Computed values

Compound; Symmetry; Case; Method; Remark; Result
Mg4Pt2Ag; R-3m; -; r2SCAN meta-GGA; -; volume 18.0 Å³ per atom
BiLa₃O₆; R-3, #148; Pr_La defect, substitution level 1/12; r2SCAN meta-GGA; -; "net spin moment of the cell 2 μB; largest spin moment on one atom 1.900 μB"
scheelite-type ScVO4; I41/a; Ni substituting for V, 1 in 4; PBEsol+DMFT; -; "largest lasting moment of a d shell in the paramagnet 0.688 μB; largest instantaneous moment of a d shell 1.417 μB"
TiNiP; Pnma; Al substituting for Ni, 1 in 8; r2SCAN meta-GGA; -; "lattice constant a 6.050 Å; lattice constant b 3.532 Å; lattice constant c 7.021 Å; mean distance from the doped site to its 4 nearest neighbours 2.377 Å; change in volume per atom 1.571 %"
CoPt3Ni2; Cmmm; (010) surface, 17.0 Å film; GAM; -; net moment 0.82 μB per atom
CdHgSSe; Pm, #6; Bi_Cd defect (site 1 of 2), substitution level 1/8; HSE06 hybrid DFT; doubtful: it includes the strain energy of another functional's geometry; substitution energy 2.34 eV
Sc2SbAsSTe5; -; sheet; DFT-LDA; doubtful; ionization potential 5.11 eV
MnCoO4; Imma; -; r2SCAN meta-GGA; -; "lattice constant a 5.576 Å; lattice constant b 5.714 Å; lattice constant c 7.872 Å; density 4.711 g/cm³; mean distance to the nearest neighbour 1.869 Å; shortest distance between two atoms 1.862 Å"
ordered Hg₀.₅Zn₀.₅S(0 1 0) surface; Pmn2₁, #31; slab thickness = 8.0 Å; DFT (PBEsol); -; electron affinity 4.35 eV
Hg2Zn3S4Se; I-4m2; (100) surface, 7.9 Å film; DFT-LDA; -; ionization potential 5.89 eV
MnO₆PbTe(11-20) surface; P312, #149; slab thickness = 10.2 Å; r2SCAN meta-GGA; not the ground state; largest spin moment on one atom 2.603 μB
Al₃GaO₁₀Si₂; Cm, #8; -; r2SCAN meta-GGA; -; "density 4.046 g/cm³; mean distance to the nearest neighbour 1.783 Å; lattice constant a 9.308 Å; lattice constant b 3.534 Å; lattice constant c 9.153 Å; β of the conventional cell 90.34 °"